Relaxed structures from a DFT study of these cases:
- an O vacancy with added N near the interface of amorphous ZrO2 on amorphous SiO2
- an O vacancy near the interface of amorphous ZrO2 on amorphous SiO2

They can include metastable forms and reference structures, such as a clean host or a free molecule. Learned potentials proposed many of the starting structures, and made any amorphous part.

A periodic cell (NO149Si35Zr40, charge +3), relaxed in r2SCAN:
225
Lattice="11 0 0 0 11 0 0 0 24.5741" pbc="T T T"
Zr 8 7.374 0.032
Si 7.975 2.381 0.145
O 6.981 3.679 0.104
Zr 3.217 10.798 0.172
O 0.649 8.694 0.428
O 1.149 3.302 0.535
Zr 4.3 7.616 0.843
O 7.032 1.256 0.927
O 9.293 2.817 1.024
Zr 10.596 4.704 1.113
O 6.215 8.037 1.216
Zr 10.743 10.342 1.227
O 1.56 0.288 1.282
O 8.701 5.875 1.419
O 8.996 8.729 1.372
Zr 7.238 10.078 1.465
O 3.95 0.884 1.825
O 9.043 0.156 2.03
Zr 2.238 2.176 2.017
O 3.271 9.214 1.957
O 0.631 5.967 2.305
O 4.202 3.373 2.438
O 3.46 6.694 2.494
Zr 5.688 1.961 2.575
O 0.213 9.153 2.948
O 5.798 10.78 2.914
O 0.24 1.688 2.967
O 7.386 3.048 2.959
Zr 9.262 1.956 3.081
Zr 7.85 5.036 3.093
O 9.807 4.206 3.203
Zr 1.698 7.722 3.212
O 7.527 9.147 3.322
O 1.738 3.655 3.425
Zr 9.351 8.312 3.399
Zr 3.711 10.48 3.489
Zr 3.916 5.029 3.639
O 5.923 5.492 3.648
O 2.631 1.108 3.94
Zr 0.371 5.08 4.343
O 8.316 6.665 4.306
O 8.186 0.652 4.393
O 10.935 7.183 4.467
O 5.489 1.674 4.574
O 2.721 8.817 4.608
O 2.205 6.026 4.678
Zr 6.698 10.165 4.846
Zr 1.136 2.086 4.932
O 9.98 2.428 5.217
O 9.249 9.127 5.346
O 4.676 10.257 5.281
O 3.915 3.853 5.393
O 0.28 0.239 5.521
O 7.548 4.421 5.491
O 6.163 8.238 5.53
Zr 6.549 6.247 5.669
O 4.47 6.335 5.66
O 1.264 3.886 5.914
O 10.171 5.347 6.037
Zr 9.246 0.444 6.089
Zr 4.513 2.077 6.204
Zr 4.165 8.405 6.194
Zr 9.851 7.381 6.276
O 2.445 1.5 6.599
Zr 9.005 3.72 6.58
Zr 2.801 5.188 6.631
O 7.337 10.692 6.762
O 8.082 6.769 7.115
Zr 1.011 10.242 7.053
O 0.496 8.213 7.173
O 8.49 1.877 7.293
O 6.029 2.808 7.523
O 2.839 9.531 7.482
O 4.848 0.596 7.688
O 3.392 6.912 7.783
O 10.05 10.49 7.791
O 3.482 3.711 8.02
O 1.26 5.648 8.05
O 5.169 8.822 8.025
O 5.89 5.744 8.186
Zr 6.853 0.911 8.304
Zr 2.032 2.186 8.482
O 0.278 3.012 8.49
O 9.027 4.341 8.549
O 1.282 0.298 8.759
Zr 1.69 7.597 8.795
Zr 5.325 3.86 9.084
Zr 7.89 6.078 9.064
Zr 4.018 10.405 9.115
Zr 4.955 7.415 9.328
Zr -0.001 4.747 9.414
O 9.895 6.658 9.358
O 3.468 1.494 9.745
O 6.091 10.492 9.726
O 8.475 1.08 9.76
O 6.965 7.671 9.833
O 3.236 8.5 9.826
Zr 10.306 10.806 9.794
O 0.471 9.01 9.871
O 5.997 2.276 10.218
O 7 4.582 10.201
O 4.079 5.347 10.305
O 1.16 6.471 10.525
Zr 8.14 2.898 10.678
O 9.147 9.355 10.825
O 1.518 3.953 10.882
Zr 10.424 7.69 11.047
O 0.041 1.1 11.073
O 9.928 3.832 11.08
N 3.686 4.492 11.144
Zr 7.107 9.392 11.118
O 5.141 8.377 11.383
O 3.964 10.693 11.455
Zr 4.237 1.731 11.625
O 8.826 6.642 11.839
Zr 0.319 2.688 12.136
Zr 1.938 5.576 12.307
Si 4.203 9.323 12.323
O 7.296 10.876 12.368
O 2.487 2.102 12.625
O 8.061 2.376 12.551
O 0.497 7.078 12.816
O 5.566 1.723 13.048
O 2.836 8.736 12.973
O 7.169 8.138 13.088
Si 7.112 1.231 13.226
Si 8.292 6.955 13.317
O 0.856 4.407 13.58
O 3.333 6.1 13.587
O 5.149 9.685 13.613
O 0.359 1.833 13.945
Si 1.921 1.488 14.078
O 2.183 10.924 14.073
O 7.695 5.724 14.16
O 9.436 7.721 14.189
Si 6.186 8.669 14.333
Si 0.012 7.449 14.351
Si 2.254 9.367 14.381
O 0.792 8.788 14.732
O 7.505 0.981 14.761
O 5.431 7.327 14.786
O 9.598 4.177 14.949
Si 4.324 6.129 14.871
O 4.986 4.649 14.975
Si 0.155 4.603 15.092
O 2.758 2.209 15.218
O 0.327 6.209 15.318
O 7.173 9.421 15.356
Si 8.24 4.904 15.47
O 3.209 9.102 15.634
Si 7.778 10.861 15.884
O 7.152 3.865 16.055
Si 5.546 3.854 16.294
O 3.562 6.366 16.281
O 9.341 10.897 16.322
O 0.767 3.864 16.36
O 5.001 2.338 16.458
Si 3.464 1.878 16.643
O 8.629 5.967 16.629
O 3.239 0.338 16.998
O 0.424 1.318 17.12
Si 3.475 9.759 17.091
O 7.001 0.198 17.249
O 5.01 9.572 17.462
Si 10.06 0.573 17.622
Si 1.021 2.783 17.554
O 4.97 4.612 17.617
O 2.624 2.713 17.746
Si 4.303 6.093 17.707
O 5.583 7.049 17.907
Si 8.955 5.809 18.211
O 2.583 9.011 18.194
Si 6.245 10.204 18.253
O 9.194 1.72 18.395
O 8.956 4.252 18.568
O 10.322 6.575 18.594
O 7.136 8.938 18.735
O 10.301 10.441 18.753
O 0.308 3.203 18.941
O 3.24 6.465 18.862
O 7.829 6.444 19.139
Si 6.605 7.447 19.084
Si 9.717 3.013 19.228
Si 2.664 7.91 19.378
O 5.85 0.065 19.556
O 1.203 7.724 19.948
Si 10.686 7.243 20.023
Si 9.78 10.148 20.264
O 9.802 8.544 20.433
O 5.936 7.302 20.54
O 3.615 8.47 20.585
O 8.297 10.708 20.584
Si 6.846 0.386 20.784
O 9.439 2.887 20.821
O 6.994 1.977 20.959
O 10.492 6.132 21.206
O 10.776 10.915 21.302
Si 4.655 7.585 21.461
Si 8.13 2.794 21.763
O 3.867 6.253 21.918
O 6.124 10.812 22.113
O 7.574 4.258 22.159
Si 0.311 0.361 22.744
O 0.885 1.894 22.748
O 1.004 7.514 22.725
Si 10.642 6.577 22.756
O 5.27 8.38 22.761
O 2.454 4.138 22.932
O 5.048 4.177 22.992
Si 3.745 5.136 23.09
O 1.608 10.312 23.086
O 8.404 2.027 23.191
O 9.372 7.435 23.232
Si 6.04 9.72 23.261
Si 6.556 4.588 23.378
Si 1.858 2.824 23.661
Si 1.5 8.706 23.655
O 6.68 6.121 23.802
O 10.758 5.375 23.852
O 10.33 0.083 23.977
O 7.467 9.4 23.966
O 3.073 8.692 24.064
O 3.002 1.831 24.274
O 3.759 5.94 24.493
O 5.213 10.292 24.559

A periodic cell (NO149Si35Zr40, net moment 1 μB), relaxed in r2SCAN:
225
Lattice="11 0 0 0 11 0 0 0 24.5741" pbc="T T T"
O 7.002 3.691 0.063
Zr 8.032 7.356 0.095
Si 7.973 2.382 0.178
Zr 3.262 10.781 0.24
O 1.187 3.284 0.546
O 0.709 8.713 0.473
O 7.021 1.266 0.938
Zr 4.304 7.591 0.912
O 9.287 2.812 1.06
Zr 10.593 4.669 1.169
O 6.225 7.996 1.207
O 1.574 0.301 1.268
Zr 10.763 10.361 1.288
O 9.026 8.732 1.378
O 8.691 5.872 1.492
Zr 7.246 10.087 1.488
O 3.958 0.875 1.886
O 9.025 0.149 2.018
O 3.329 9.244 1.968
Zr 2.231 2.157 2.086
O 0.616 5.941 2.31
O 4.182 3.363 2.5
O 3.448 6.688 2.517
Zr 5.67 1.951 2.707
O 0.21 1.596 2.971
O 7.374 3.037 3.009
O 0.209 9.16 2.971
O 5.824 10.764 2.957
Zr 9.247 1.931 3.129
O 9.81 4.167 3.233
Zr 7.852 5.035 3.227
Zr 1.695 7.719 3.277
O 7.51 9.077 3.291
O 1.658 3.605 3.425
Zr 9.348 8.278 3.409
Zr 3.735 10.468 3.569
Zr 3.93 5.026 3.72
O 5.923 5.466 3.733
O 2.58 1.056 3.984
O 8.162 0.609 4.386
Zr 0.362 5.069 4.372
O 8.374 6.653 4.361
O 10.949 7.19 4.477
O 5.338 1.656 4.644
O 2.727 8.811 4.607
O 2.191 6.024 4.673
Zr 6.723 10.04 4.895
Zr 1.111 2.04 5.01
O 9.975 2.368 5.216
O 9.182 9.124 5.321
O 4.716 10.154 5.308
O 3.832 3.828 5.391
O 7.632 4.418 5.521
O 0.259 0.186 5.573
O 6.169 8.121 5.556
O 4.43 6.28 5.708
O 1.23 3.888 5.873
Zr 6.523 6.158 5.875
Zr 9.211 0.384 6.106
O 10.163 5.365 6.066
Zr 9.848 7.392 6.296
Zr 4.167 8.35 6.294
Zr 4.42 2.086 6.368
Zr 9.092 3.668 6.647
O 2.333 1.479 6.741
Zr 2.766 5.161 6.678
O 7.327 10.643 6.759
O 8.417 1.857 7.245
O 8.094 6.835 7.163
O 0.461 8.263 7.16
Zr 0.997 10.336 7.197
O 5.926 2.837 7.556
O 2.762 9.47 7.564
O 4.849 0.541 7.662
O 3.376 6.86 7.836
O 9.974 10.442 7.813
O 3.411 3.677 8.015
O 1.18 5.667 7.964
O 5.132 8.772 8.026
O 5.943 5.707 8.084
O 0.117 3.07 8.155
Zr 6.793 0.951 8.294
O 8.894 4.298 8.575
Zr 1.908 2.262 8.708
Zr 1.658 7.581 8.761
O 1.06 0.425 8.888
Zr 7.852 6.094 9.093
Zr 5.25 3.952 9.2
Zr 4.105 10.285 9.189
Zr 10.916 4.688 9.322
O 9.874 6.599 9.345
Zr 4.861 7.391 9.497
O 8.498 1.122 9.731
O 3.449 1.407 9.717
O 6.215 10.501 9.687
O 0.44 8.971 9.841
Zr 10.184 10.777 9.841
O 6.905 7.626 9.917
O 3.149 8.427 9.911
O 6.038 2.242 10.118
O 6.951 4.627 10.25
O 4.053 5.401 10.412
O 1.376 3.599 10.494
O 1.173 6.29 10.472
Zr 8.063 2.908 10.665
O 9.12 9.281 10.847
O 9.859 3.836 11.037
Zr 10.466 7.631 11.049
N 4.056 4.098 11.145
Zr 7.077 9.376 11.109
O 10.871 0.971 11.248
Zr 4.223 1.943 11.546
O 5.144 8.405 11.54
O 4.056 10.758 11.481
Zr 2.347 5.246 11.884
O 8.847 6.636 11.874
Zr 0.206 2.667 12.078
O 7.305 10.882 12.347
Si 4.247 9.444 12.408
O 2.393 2.045 12.552
O 8.039 2.378 12.551
O 0.564 7.23 12.711
O 5.54 1.745 13.016
O 7.246 8.207 13.144
O 2.892 8.854 13.072
Si 7.064 1.228 13.193
O 0.969 4.407 13.316
Si 8.345 7.003 13.344
O 3.386 6.061 13.373
O 5.202 9.791 13.709
Si 1.863 1.53 14.032
O 0.319 1.966 13.977
O 7.686 5.802 14.195
Si 0.113 7.43 14.248
O 9.514 7.698 14.23
O 1.995 10.961 14.197
Si 6.205 8.699 14.342
Si 2.25 9.416 14.454
O 7.458 0.955 14.743
O 9.638 4.197 14.663
Si 4.324 6.125 14.683
O 5.404 7.349 14.686
Si 0.232 4.558 14.813
O 0.863 8.713 14.846
O 5.029 4.666 14.856
O 2.794 2.243 15.123
O 0.433 6.132 15.139
Si 8.329 4.869 15.36
O 7.15 9.396 15.456
O 3.251 9.228 15.701
Si 7.722 10.877 15.898
O 7.206 3.859 15.959
O 3.543 6.363 16.099
O 0.708 3.826 16.165
Si 5.593 3.909 16.183
O 5.001 2.418 16.422
O 9.279 10.926 16.375
Si 3.456 1.978 16.573
O 8.837 5.793 16.59
O 3.221 0.467 17.044
O 0.402 1.344 17.108
O 6.916 0.263 17.243
Si 3.412 9.885 17.159
Si 0.978 2.851 17.424
O 5.036 4.722 17.49
Si 4.314 6.183 17.519
Si 10.052 0.597 17.636
O 2.584 2.845 17.633
O 5.576 7.173 17.717
O 4.896 9.676 17.684
Si 8.978 5.765 18.194
O 2.454 9.124 18.21
Si 6.213 10.302 18.313
O 9.201 1.74 18.433
O 10.341 6.497 18.649
O 8.842 4.263 18.737
O 3.256 6.561 18.683
O 7.103 9.017 18.742
O 0.271 3.323 18.806
O 10.336 10.473 18.769
O 7.811 6.538 18.936
Si 6.564 7.503 18.948
Si 9.731 3.04 19.25
Si 2.652 7.947 19.311
O 5.914 0.164 19.634
O 1.242 7.638 19.956
Si 10.713 7.202 20.055
Si 9.844 10.147 20.283
O 5.878 7.229 20.384
O 9.858 8.538 20.416
O 3.622 8.481 20.511
O 8.361 10.702 20.619
Si 6.941 0.435 20.843
O 9.583 2.869 20.862
O 7.131 2.024 20.968
O 10.502 6.13 21.263
O 10.85 10.893 21.322
Si 4.67 7.596 21.381
Si 8.262 2.816 21.804
O 3.876 6.289 21.909
O 7.702 4.285 22.159
O 6.23 10.906 22.188
O 5.336 8.452 22.601
Si 0.377 0.338 22.779
O 0.954 1.872 22.769
Si 10.655 6.58 22.819
O 1.029 7.502 22.773
O 2.529 4.118 22.95
O 5.129 4.219 22.885
Si 3.808 5.144 23.072
O 1.67 10.287 23.103
O 8.472 2.038 23.229
Si 6.628 4.612 23.338
O 9.4 7.462 23.272
Si 6.088 9.731 23.256
Si 1.927 2.804 23.696
O 6.742 6.146 23.743
Si 1.551 8.692 23.699
O 10.749 5.365 23.896
O 10.379 0.056 23.99
O 7.49 9.374 23.981
O 3.13 8.651 24.079
O 3.074 1.806 24.279
O 3.85 5.918 24.485
O 5.247 10.271 24.553

A periodic cell (NO149Si35Zr40, charge +1, net moment 2 μB), relaxed in r2SCAN:
225
Lattice="11 0 0 0 11 0 0 0 24.5741" pbc="T T T"
O 7.01 3.706 0.069
Zr 8.008 7.386 0.066
Si 7.973 2.39 0.171
Zr 3.233 10.787 0.262
O 0.692 8.697 0.479
O 1.157 3.307 0.559
O 7.023 1.276 0.945
Zr 4.287 7.597 0.917
O 9.283 2.825 1.061
Zr 10.582 4.7 1.159
O 6.204 8.023 1.215
O 1.535 0.304 1.31
Zr 10.737 10.341 1.271
O 8.675 5.875 1.444
O 8.994 8.74 1.397
Zr 7.23 10.109 1.495
O 3.932 0.889 1.903
O 9.029 0.164 2.042
O 3.308 9.258 1.978
Zr 2.212 2.181 2.09
O 0.58 5.984 2.333
O 4.167 3.37 2.497
O 3.409 6.705 2.524
Zr 5.654 1.967 2.724
O 0.208 1.685 3.014
O 7.362 3.051 2.999
O 0.179 9.169 2.989
O 5.799 10.806 2.973
Zr 9.24 1.96 3.129
Zr 7.819 5.044 3.139
O 9.78 4.206 3.232
Zr 1.664 7.736 3.286
O 7.492 9.134 3.32
O 1.689 3.673 3.432
Zr 9.317 8.313 3.443
Zr 3.693 10.493 3.573
Zr 3.876 5.032 3.694
O 5.889 5.481 3.666
O 2.567 1.098 4.004
O 8.289 6.662 4.327
O 8.151 0.646 4.409
Zr 0.325 5.102 4.382
O 10.896 7.21 4.52
O 2.704 8.833 4.622
O 5.356 1.714 4.688
O 2.162 6.06 4.691
Zr 6.693 10.119 4.905
Zr 1.095 2.091 5.017
O 9.936 2.427 5.247
O 4.683 10.212 5.311
O 3.824 3.866 5.402
O 9.153 9.127 5.373
O 7.544 4.418 5.513
O 0.222 0.245 5.578
O 6.156 8.2 5.563
Zr 6.518 6.216 5.736
O 4.45 6.314 5.683
O 1.209 3.932 5.881
Zr 9.18 0.451 6.137
O 10.114 5.381 6.081
Zr 4.162 8.397 6.278
Zr 4.41 2.156 6.394
Zr 9.812 7.408 6.351
Zr 9.001 3.72 6.639
O 2.331 1.532 6.748
Zr 2.751 5.201 6.667
O 7.294 10.704 6.796
O 8.026 6.783 7.157
O 0.444 8.308 7.181
Zr 0.972 10.371 7.176
O 8.376 1.905 7.285
O 2.773 9.586 7.529
O 4.831 0.551 7.667
O 5.88 2.866 7.679
O 3.305 6.962 7.726
O 9.961 10.501 7.831
O 1.163 5.694 7.948
O 3.387 3.71 8.034
O 5.095 8.788 8.066
O 0.111 3.075 8.19
O 5.834 5.733 8.236
Zr 6.764 0.991 8.332
O 8.87 4.316 8.609
Zr 1.895 2.296 8.715
Zr 1.634 7.602 8.752
O 1.092 0.422 8.892
Zr 7.824 6.105 9.127
Zr 4.018 10.361 9.137
Zr 5.153 4.022 9.326
Zr 10.901 4.719 9.305
O 9.852 6.665 9.276
Zr 4.839 7.329 9.473
O 3.462 1.419 9.726
O 6.074 10.515 9.744
O 8.415 1.121 9.767
Zr 10.181 10.793 9.849
O 6.884 7.681 9.867
O 3.16 8.493 9.855
O 0.426 8.997 9.879
O 5.963 2.305 10.26
O 6.916 4.646 10.316
O 3.904 5.636 10.259
O 1.098 6.353 10.407
O 1.448 3.668 10.48
Zr 8.066 2.942 10.693
O 9.09 9.284 10.824
O 9.896 3.844 11.039
Zr 10.445 7.633 11.03
Zr 7.067 9.39 11.111
O 10.836 1.034 11.211
O 5.113 8.342 11.441
O 3.961 10.633 11.457
Zr 4.276 1.689 11.626
N 3.805 3.873 11.552
O 8.795 6.571 11.738
Zr 2.324 5.473 11.905
Zr 0.298 2.707 12.053
Si 4.207 9.318 12.369
O 7.347 10.872 12.368
O 2.389 1.869 12.525
O 8.004 2.408 12.568
O 0.648 7.086 12.668
O 5.556 1.635 13.112
O 7.231 8.137 13.071
O 2.847 8.796 13.054
Si 7.12 1.211 13.235
Si 8.334 6.925 13.231
O 1.042 4.401 13.308
O 3.451 6.139 13.39
O 5.207 9.686 13.623
Si 1.843 1.457 14.028
O 0.334 2.009 13.961
O 9.552 7.652 14.023
O 7.727 5.735 14.121
Si 0.134 7.329 14.194
O 1.854 10.883 14.208
Si 6.246 8.655 14.313
Si 2.214 9.359 14.448
O 9.662 4.132 14.654
Si 4.367 6.12 14.72
O 7.566 0.949 14.764
Si 0.26 4.477 14.801
O 5.035 4.641 14.848
O 5.483 7.315 14.75
O 0.855 8.605 14.825
O 2.824 2.134 15.095
O 0.398 6.063 15.128
Si 8.354 4.831 15.329
O 7.219 9.386 15.372
O 3.261 9.206 15.651
O 7.22 3.835 15.927
Si 7.816 10.835 15.89
O 3.565 6.343 16.121
O 0.75 3.779 16.162
Si 5.61 3.871 16.169
O 5.03 2.372 16.387
O 9.373 10.862 16.355
O 8.831 5.797 16.542
Si 3.489 1.917 16.554
O 3.251 0.416 17.053
O 0.462 1.301 17.106
Si 3.47 9.834 17.121
O 7.031 0.191 17.249
Si 1.025 2.81 17.427
O 5.056 4.676 17.48
Si 10.112 0.554 17.632
O 2.634 2.809 17.605
Si 4.302 6.119 17.555
O 4.986 9.651 17.551
O 5.523 7.14 17.812
Si 8.986 5.746 18.152
O 2.545 9.04 18.172
Si 6.261 10.246 18.289
O 9.25 1.701 18.411
O 8.903 4.226 18.65
O 10.326 6.51 18.626
O 3.213 6.452 18.705
O 0.32 3.276 18.812
O 7.11 8.952 18.771
O 10.376 10.439 18.775
O 7.791 6.453 18.916
Si 6.567 7.444 19
Si 9.764 3.011 19.224
Si 2.67 7.881 19.3
O 5.922 0.128 19.59
O 1.236 7.656 19.931
Si 10.71 7.203 20.037
Si 9.848 10.135 20.282
O 9.849 8.527 20.424
O 5.932 7.181 20.462
O 3.659 8.422 20.481
O 8.365 10.7 20.593
Si 6.936 0.42 20.81
O 9.565 2.871 20.835
O 7.12 2.009 20.947
O 10.507 6.13 21.248
O 10.844 10.887 21.33
Si 4.686 7.57 21.405
Si 8.246 2.811 21.782
O 3.869 6.281 21.94
O 7.679 4.278 22.144
O 6.217 10.891 22.153
O 5.312 8.454 22.629
Si 0.359 0.343 22.784
O 0.929 1.879 22.784
Si 10.65 6.591 22.8
O 1.017 7.524 22.757
O 5.118 4.208 22.911
O 2.515 4.12 22.97
Si 3.799 5.136 23.097
O 1.655 10.299 23.131
O 8.461 2.046 23.218
Si 6.622 4.612 23.335
O 9.391 7.468 23.262
Si 6.061 9.75 23.253
Si 1.897 2.815 23.711
O 6.734 6.151 23.737
Si 1.537 8.696 23.703
O 10.756 5.387 23.89
O 10.353 0.054 23.989
O 7.466 9.401 23.989
O 3.113 8.655 24.095
O 3.03 1.82 24.325
O 3.845 5.911 24.514
O 5.218 10.311 24.541

A periodic cell (NO149Si35Zr40, charge +3, net moment 2 μB), relaxed in r2SCAN:
225
Lattice="11 0 0 0 11 0 0 0 24.5741" pbc="T T T"
Zr 8.02 7.333 0.044
Zr 3.232 10.778 0.144
Si 7.997 2.322 0.166
O 7.003 3.624 0.167
O 0.656 8.669 0.41
O 1.186 3.264 0.511
Zr 4.331 7.618 0.77
O 7.052 1.193 0.933
O 9.334 2.75 1.016
Zr 10.627 4.656 1.083
O 6.247 8.026 1.224
Zr 10.767 10.321 1.224
O 1.581 0.268 1.259
O 8.745 5.785 1.348
O 9.007 8.664 1.394
Zr 7.253 10.028 1.477
O 3.963 0.858 1.808
O 3.3 9.198 1.908
O 9.064 0.104 2.042
Zr 2.255 2.149 2.008
O 0.63 5.957 2.28
O 4.219 3.345 2.395
O 3.488 6.67 2.418
Zr 5.705 1.932 2.552
O 7.426 2.982 2.947
O 0.247 9.124 2.932
O 5.811 10.739 2.911
O 0.268 1.604 2.971
Zr 7.886 4.976 3.027
Zr 9.293 1.897 3.093
Zr 1.728 7.682 3.14
O 9.839 4.147 3.185
O 1.703 3.61 3.38
Zr 9.384 8.309 3.433
O 7.571 9.156 3.354
Zr 3.75 10.446 3.473
Zr 3.974 5.025 3.577
O 5.972 5.453 3.564
O 2.704 1.098 3.977
O 8.345 6.626 4.212
Zr 0.379 5.061 4.309
O 8.256 0.61 4.436
O 5.558 1.637 4.55
O 10.986 7.178 4.487
O 2.825 8.749 4.512
O 2.239 5.997 4.612
Zr 1.155 2.053 4.924
Zr 6.717 10.164 4.869
O 10.018 2.365 5.233
O 3.866 3.762 5.26
O 4.685 10.269 5.317
O 7.585 4.384 5.43
O 9.281 9.093 5.412
O 0.343 0.149 5.5
O 6.173 8.2 5.457
O 4.536 6.223 5.571
Zr 6.624 6.215 5.608
O 1.252 3.873 5.872
O 10.179 5.314 6.003
Zr 9.32 0.371 6.126
Zr 4.489 2.045 6.126
Zr 4.18 8.299 6.095
Zr 9.966 7.374 6.31
Zr 9.025 3.681 6.536
Zr 2.809 5.139 6.546
O 2.356 1.442 6.663
O 7.402 10.613 6.777
O 8.139 6.73 7.071
Zr 1.248 10.495 7.137
O 0.471 8.388 7.216
O 8.508 1.837 7.285
O 6.035 2.76 7.358
O 2.867 9.38 7.385
O 3.393 6.868 7.653
O 3.576 3.667 7.814
O 4.702 0.726 7.851
O 5.189 8.761 7.941
O 1.247 5.671 7.996
O 10.429 10.875 7.95
O 5.937 5.695 8.099
Zr 6.868 0.894 8.303
O 9.113 4.243 8.547
O 0.57 2.977 8.645
Zr 2.326 2.227 8.664
Zr 1.683 7.599 8.71
O 2.118 0.246 9.003
Zr 5.388 3.745 9.012
Zr 7.924 6.017 9.009
Zr 4.04 10.213 9.019
Zr 5.004 7.309 9.238
O 9.9 6.638 9.327
Zr 0.105 4.74 9.482
O 8.568 0.959 9.721
O 6.127 10.414 9.665
O 6.979 7.602 9.801
O 3.256 8.356 9.763
O 6.334 2.187 9.897
O 0.476 9.041 9.905
Zr 10.296 10.817 9.967
O 3.8 2.579 10.144
O 7.019 4.548 10.147
O 4.166 5.383 10.14
Zr 8.241 2.876 10.5
O 1.145 6.495 10.511
O 9.129 9.342 10.881
Zr 10.401 7.673 11.009
O 0.116 1.185 11.081
O 9.891 3.94 11.069
O 1.407 4.048 11.103
Zr 7.077 9.351 11.089
O 5.108 8.386 11.328
O 3.874 10.685 11.342
N 3.888 5.36 11.361
Zr 4.094 1.645 11.848
O 8.791 6.687 11.867
Zr 0.176 2.788 12.232
Si 4.138 9.31 12.246
O 7.198 10.892 12.297
O 8.234 2.307 12.405
Zr 1.844 5.657 12.384
O 2.383 2.121 12.747
O 0.388 7.089 12.835
O 5.666 1.929 12.94
O 2.772 8.752 12.929
Si 7.171 1.287 13.109
O 7.08 8.146 13.085
Si 8.228 6.988 13.334
O 5.058 9.728 13.543
O 0.758 4.416 13.67
O 3.091 6.184 13.821
O 0.213 1.81 14.006
O 2.123 10.927 14.053
Si 1.764 1.474 14.163
O 7.638 5.758 14.187
O 9.346 7.773 14.229
Si 6.092 8.719 14.304
Si 10.917 7.48 14.377
Si 2.202 9.367 14.362
O 7.517 1.039 14.661
O 0.736 8.807 14.715
O 5.315 7.402 14.795
O 9.518 4.197 15.036
O 4.874 4.729 15.047
Si 4.204 6.211 14.985
Si 0.073 4.644 15.167
O 2.612 2.17 15.31
O 7.092 9.503 15.288
O 0.219 6.257 15.366
Si 8.151 4.937 15.509
O 3.138 9.125 15.635
Si 7.731 10.931 15.811
O 7.057 3.886 16.06
Si 5.456 3.89 16.326
O 9.282 10.929 16.297
O 0.707 3.921 16.437
O 3.534 6.453 16.436
O 4.896 2.375 16.458
Si 3.381 1.875 16.708
O 8.514 5.996 16.682
O 3.213 0.329 17.071
O 0.356 1.349 17.125
Si 3.465 9.747 17.099
O 6.931 0.28 17.164
O 5.022 9.565 17.376
Si 9.992 0.593 17.609
Si 0.952 2.806 17.598
O 4.932 4.617 17.688
O 2.552 2.711 17.817
Si 4.308 6.111 17.821
O 5.601 7.052 17.977
Si 8.903 5.824 18.248
Si 6.24 10.237 18.17
O 2.651 8.99 18.252
O 9.113 1.73 18.381
O 8.87 4.265 18.602
O 10.303 6.554 18.584
O 7.178 8.99 18.626
O 10.246 10.456 18.733
O 0.223 3.201 18.982
O 3.279 6.466 19.009
Si 6.639 7.535 19.101
Si 9.629 3.011 19.24
O 7.84 6.507 19.223
O 5.832 0.052 19.501
Si 2.668 7.914 19.463
O 1.171 7.744 19.933
Si 10.664 7.237 20.01
Si 9.747 10.143 20.248
O 9.773 8.537 20.411
O 5.969 7.524 20.563
O 8.262 10.695 20.575
O 3.554 8.459 20.727
Si 6.795 0.332 20.767
O 9.348 2.85 20.825
O 6.906 1.919 21.013
O 10.488 6.118 21.186
O 10.739 10.906 21.291
Si 4.674 7.579 21.508
Si 8.059 2.744 21.788
O 3.996 6.159 21.869
O 6.065 10.674 22.054
O 7.521 4.209 22.204
Si 0.293 0.342 22.731
O 0.874 1.872 22.73
Si 10.654 6.539 22.741
O 1.006 7.488 22.707
O 2.46 4.104 22.888
O 5.276 8.28 22.877
O 5.031 4.1 23.104
Si 3.753 5.095 23.076
O 1.587 10.292 23.054
O 8.377 1.972 23.201
O 9.374 7.378 23.228
Si 6.056 9.661 23.275
Si 6.54 4.534 23.455
Si 1.876 2.788 23.626
Si 1.495 8.692 23.627
O 10.796 5.327 23.822
O 6.659 6.066 23.881
O 10.327 0.061 23.977
O 3.069 8.696 24.024
O 7.497 9.373 23.959
O 3.024 1.789 24.216
O 3.703 5.959 24.437
O 5.231 10.258 24.559
